At the PET-OMAD-S (machine-learned potential) level, CdZn₃S₃Se (P3m1, #156) shows a heat of formation of -0.71 eV atom⁻¹.
At the GGA-PBEsol level, Sr₄WSnO₈ (P4/mmm, #123) shows a heat of formation of -2.53 eV atom⁻¹.
According to rVV10, NbW₂Te₆ (Cm, #8) has a heat of formation of -0.10 eV atom⁻¹.
At the GGA-PBEsol level, Pb₂SnMgTe₄ (R-3m, #166) shows a heat of formation of -0.45 eV atom⁻¹.
According to rev-vdW-DF2, Mo₄S₂Se₅Te (P3m1, #156) has a heat of formation of -0.69 eV atom⁻¹.
According to DFT-LDA, Mn5Fe (Amm2) (remark: doubtful: it includes the strain energy of another functional's geometry) has a heat of formation of -0.07 eV atom⁻¹.
According to r2SCAN meta-GGA, Pb₈S₅SeTe₂ (P2/m, #10) has a heat of formation of -0.61 eV atom⁻¹.
At the r2SCAN meta-GGA level, TaPt₆Ga (P4/mmm, #123) shows a heat of formation of -0.64 eV atom⁻¹.
According to r2SCAN meta-GGA, UNiGa₅ (P4/mmm, #123) (remark: not the ground state; doubtful) has a heat of formation of -0.40 eV atom⁻¹.
At the r2SCAN meta-GGA level, RuPd3Ir2Si3 (Amm2) shows a heat of formation of -0.51 eV atom⁻¹.
According to HSE06 hybrid DFT, NiCu₂ (Cmcm, #63) has a heat of formation of 0.10 eV atom⁻¹.
According to GGA-PBEsol, Pt₅Ni₃ (Cmmm, #65) (spins ferromagnetic) has a heat of formation of -0.07 eV atom⁻¹.